Fe3Al5 (space group P4/mmm); r2SCAN (remark: without LO-TO splitting); top optical phonon: 452 cm-1
LiO6Pb2Sc (space group R3); SevenNet-0+D3(BJ) (machine-learned potential) (remark: without LO-TO splitting); top optical phonon: 584 cm-1
AlCrMn (space group I4mm); PBEsol (remark: without LO-TO splitting); top optical phonon: 429 cm-1
MoZr8 (space group I4/mmm); SevenNet-l3i5 (machine-learned potential) (remark: doubtful: it relaxed to a cell whose proportions differ from the given one's by over 8%; without LO-TO splitting); top optical phonon: 181 cm-1
Ba2BiCu4Sn3 (space group P-4m2); PBEsol (remark: without LO-TO splitting); top optical phonon: 170 cm-1
AlCu4Li (space group C2/m); r2SCAN (remark: without LO-TO splitting); top optical phonon: 508 cm-1
C3W4 (space group R-3m); PBEsol (remark: without LO-TO splitting); top optical phonon: 688 cm-1
AlF6K2 (space group P-3m1); SevenNet-0 (machine-learned potential) (remark: without LO-TO splitting); top optical phonon: 494 cm-1
SrLaN (space group P4/nmm); SevenNet-0 (machine-learned potential) (remark: doubtful: it relaxed to a cell whose proportions differ from the given one's by over 8%; without LO-TO splitting); top optical phonon: 336 cm-1
CoIn2Ni2 (space group I4mm); PET-OMat-S (machine-learned potential) (remark: without LO-TO splitting); top optical phonon: 199 cm-1
BCuN4Si4 (space group P-43m); PET-MAD-S 1.6+D3(BJ) (machine-learned potential) (remark: without LO-TO splitting); top optical phonon: 1349 cm-1
Al3FeIr4 (space group P4/mmm); HSE06 (remark: without LO-TO splitting); top optical phonon: 418 cm-1